Computed values

formula	symmetry	case	theory	remark	result
Fe5Co	Cmmm	Ni substituting for Co, 11.1% Ni	DFT-PBE	-	DOS within ~0.4 eV of EF 0.937 states/eV per atom; spin polarization P close to the Fermi level 0.47 %; M_tot per cell 119.7 μB; maximum site-projected spin moment 2.513 μB
antimony	-	film, in (101̄1) orientation,, about 11 Å thick, with As for the outermost Sb	RPBE	doubtful: a label or description may not fit the structure that was computed	DOS within ~0.2 eV of EF 0.306 states/eV per atom
orthorhombic PdNiGe₂	Pmn2₁	-	MACE-MPA-0 (machine-learned potential)	-	mean atomic volume 15.2 Å³ per atom
marcasite iron ditelluride (010)	Pnnm	12.5 Å film	DFT (r2SCAN)	doubtful	DOS within ~0.2 eV of EF 0.411 states/eV per atom
rocksalt magnesium selenide (001)	Fm3̄m	10.9 Å film	DFT (r2SCAN)	-	ionization potential 5.63 eV
orthorhombic Ti₂NbN₃ (010)	Immm	6.5 Å film	DFT-PBEsol	doubtful: it includes the strain energy of another functional's geometry	surface energy 1.56 J m-2
Na3In2CoO6	C2/m	-	DFT-PBEsol	-	a-axis length 5.433 Å; cell length b 9.404 Å; length of lattice vector c 5.672 Å; β (conventional cell) 108.6 deg
CuAu-ordered Ga2SbAs	P-4m2	-	DFT-PBE	-	bulk modulus B 51 GPa
hexagonal Ti₂SiGe (010)	P6̄m2	3.5 Å film	DFT (r2SCAN)	-	calculated band gap Eg 0.00 eV
Hf3Zr2S9Se	Cm	-	rVV10	-	a-axis length 31.98 Å; cell length b 3.695 Å; length of lattice vector c 5.893 Å
monoclinic Mg₂ZnCl₆	C2/m	atomically thin sheet, 1 layer	PBE+D3(BJ)	-	cleavage energy Ecl 0.20 J m-2
monoclinic Co₂GeSi	P2₁	-	DFT-PBE	-	a-axis length 4.528 Å; cell length b 4.530 Å; length of lattice vector c 4.544 Å; D_calc 7.787 g/cc; mean distance to the closest neighbouring atom 2.339 Å; β (conventional cell) 90.62 deg
orthorhombic Hf₃ZrO₈	Pmm2	neutral missing O atom (v_O) (site 5 of 6), 24-atom cell, from the pure elements	DFT-PBE	-	formation enthalpy 6.08 eV
monoclinic indium niobate (001)	-	5.1 Å film	DFT-PBEsol	-	E_vac − E_CBM 4.37 eV
GaB5Sb3As3	Cm	-	MACE-MPA-0 (machine-learned potential)	-	bulk modulus B 102 GPa
NaTaO3	R-3	-	rSCAN	-	electron effective mass m* 2.24 m_e